{"compound": "HfTaO4", "space_group": "P2_1/c", "method": "SevenNet-0 (machine-learned potential)", "lowest Γ-point phonon frequency excluding acoustic modes (imaginary reported as negative) [cm^-1]": -32.83}
{"compound": "Hf3ZrO8", "space_group": "Amm2", "method": "DFT (PBEsol)", "lowest Γ-point phonon frequency excluding acoustic modes (imaginary reported as negative) [cm^-1]": 87.82, "average ε∞": 5.250}
{"compound": "Al2PSb", "space_group": "P-4m2", "method": "DFT (PBEsol)", "lowest Γ-point phonon frequency excluding acoustic modes (imaginary reported as negative) [cm^-1]": 90.38}
{"compound": "HfZrSSe3", "space_group": "P3m1", "system": "(0001)-plane biaxial strain: +1.5%, cell clamped out of plane", "method": "PBE+D3(BJ)", "lowest Γ-point phonon frequency excluding acoustic modes (imaginary reported as negative) [cm^-1]": 25.34}
{"compound": "CrPbSTe", "space_group": "R3m", "method": "MACE-MPA-0 (machine-learned potential)", "remark": "not the ground state; doubtful: it relaxed to a cell whose proportions differ from the given one's by over 8%", "lowest Γ-point phonon frequency excluding acoustic modes (imaginary reported as negative) [cm^-1]": 25.84}
{"compound": "YPtSb", "space_group": "F-43m", "system": "-1% biaxial strain in the (001) plane", "method": "r2SCAN+SOC", "lowest Γ-point phonon frequency excluding acoustic modes (imaginary reported as negative) [cm^-1]": 128.7}
{"compound": "B2NP", "space_group": "R3m", "system": "-1% biaxial strain parallel to (0001)", "method": "GFN1-xTB (tight binding)", "lowest Γ-point phonon frequency excluding acoustic modes (imaginary reported as negative) [cm^-1]": 280.9}
{"compound": "B3NPAs", "space_group": "P3m1", "method": "DFT (PBEsol)", "lowest Γ-point phonon frequency excluding acoustic modes (imaginary reported as negative) [cm^-1]": 159.9}